First-principles data

crystal & space group & system & theory & remark & result \\
\hline
the gas-phase dissociation GaF2(OH) → GaF(OH) + F & - & - & r²SCAN-D4//ωB97X-D3(BJ) & not checked against measurements & BDE at 0 K 5.12 eV \\
CH3CCHC(CH2)O on Si-terminated NiSi2(111) & - & - & rev-vdW-DF2 & this method missed its lab check & ΔE_f (vs. CH4(g), H2O(g), H2(g)) 4.40 eV \\
hydroxyl-terminated α-Al2O3(0001), 15.3 bridging OH per nm² & - & reaction O-H* + ZnEt2 → O-ZnEt* + C2H6 (first ligand exchange), 1.37 nm² simulation cell & HSE06-D3(BJ)//r²SCAN+rVV10 & not checked against measurements & adsorption energy prior to reaction, negative for binding -1.01 eV; E_rxn (separated products vs. separated reactants) -1.68 eV; energy of the adsorbed products relative to the separated reactants, before desorption -2.02 eV; energy needed to release the adsorbed product into the gas phase 0.34 eV \\
InN & P6_3mc, hexagonal & shear displacement of 1/3[-1-123] across the (11-22) slip plane, slip between atomic layers separated by 1.14 Å & r²SCAN & - & magnitude of the slip vector 6.732 Å \\
amorphous In-Ga-Zn oxide (In:Ga:Zn = 2:1:3) & - & In atom (with a share of the trapped electrons; neighbours O at 2.08, 2.21, 2.26, 2.28 and 2.37 Å; nearest metal Ga at 2.80 Å; 1.86 Å from the defect) at an O vacancy (charge 0; the missing O was bonded to 1 In, 1 Ga and 2 Zn; nearest metals Ga at 1.7 Å, In at 1.9 Å, Zn at 2.0 Å, Zn at 2.6 Å and Ga at 2.8 Å) & HSE06 on r²SCAN geometries & such values missed their lab check, which had only other elements; a learned potential made the glass; it may ionize in a larger cell & ¹¹⁵In quadrupole coupling C_Q (eQV_zz/h) -258 MHz; quadrupole asymmetry parameter η 0.15 \\
gas-phase reaction Ti(NHtBu)4 → Ti(NH2)(NHtBu)3 + Me2C=CH2 & - & - & r²SCAN-D4//PBE0-D3(BJ) & not checked against measurements & enthalpy change of the reaction at 298 K 64.9 kJ mol⁻¹ \\
Ti_3 on Si(111):CH3, one CH3 per outermost Si atom & - & lowest-energy structure found, unreacted with the surface & r²SCAN+rVV10 & this method missed its lab check; an atom lies within the surface; may include a change of the surface itself; includes the cost of raising sunken adatoms to the surface; rests on an intact structure that is metastable against reacting with the surface & E_(N−1) + E_1 − E_N (adsorbed clusters and isolated adatom) -0.82 eV \\
amorphous 1:1:2 indium-gallium-zinc oxide & - & O atom (bonded to 1 In, 1 Ga and 1 Zn; 3.14 Å from the defect) at interstitial H (charge -1; as a hydroxyl; nearest metals Zn at 2.3 Å, In at 2.5 Å, In at 2.8 Å, Zn at 2.8 Å and Ga at 3.1 Å) & r²SCAN & not checked against measurements; a learned potential made the glass; it may ionize in a larger cell; metals trap two of the electrons, and in HSE06 such forms are almost never as stable as charge +1; includes a lasting rearrangement of the glass; without the cell's charged background, about 0.2 eV higher per unit of positive charge; with the core hole its sign may differ & O 1s binding energy shift in the initial-state approximation, relative to the O mean in the pristine film -0.14 eV; initial-state ΔBE(O 1s) vs. the same atom without the defect 0.03 eV \\
excess oxygen atom in a-TiN & - & mean over cells, most stable site half filled in equilibrium with ideal triplet O2 gas & RPBE on rescaled r²SCAN geometries & not checked against measurements; a most stable site has a host atom moved to another place, and a lower one may have been missed; a learned potential made the glass & decadic logarithm of the 25 °C gas pressure in bars -129.7; decadic logarithm of the 100 °C gas pressure in bars -101.7; decadic logarithm of the 400 °C gas pressure in bars -52.3 \\
isolated system of one neutral nickel atom and one neutral lutetium atom & - & lowest state found, E(AB) − E(A) − E(B) & scalar-relativistic MP2 & not checked against measurements; less sure, as one determinant describes the pair poorly & interaction energy ΔE_int at 1 Å 124.7 eV; interaction energy ΔE_int at 1.1 Å 73.04 eV; interaction energy ΔE_int at 1.2 Å 41.82 eV \\
monoclinic HfO2 & P2_1/c, monoclinic & Si-for-Hf substitution (SiHf), in the q = -2 charge state & r²SCAN & - & d_NN(Si–O) 1.76 Å; Si–O stretching force constant for the nearest O atom 8.3 eV/Å²; separation of silicon from its 2nd nearest neighbouring oxygen atom 1.77 Å; bond-stretching force constant between silicon and its 2nd closest oxygen atom 7.6 eV/Å²; Si–O distance (3rd nearest O atom) 1.83 Å; Si–O bond-stretching force constant k (3rd closest O atom) 4.5 eV/Å² \\
the reaction Ir(hfac)* + O* → Ir* + CF3C(O)2CHC(CF3)O* on Ir(111) & - & hfac: hexafluoroacetylacetonate & harmonic transition-state theory on RPBE//rev-vdW-DF2 & the saddle is only one stage's, and another may be higher; DFT didn't follow the whole path & lg(k_f/s⁻¹) at 200 °C, site-normalised, unit coverages -25.3; lg(k_f/s⁻¹) at 300 °C, site-normalised, unit coverages -19.0; lg(k_f/s⁻¹) at 400 °C, site-normalised, unit coverages -14.6; log10 of the reverse rate coefficient in s⁻¹ per surface site at 300 °C, for unit coverages of the reacting species -2.8 \\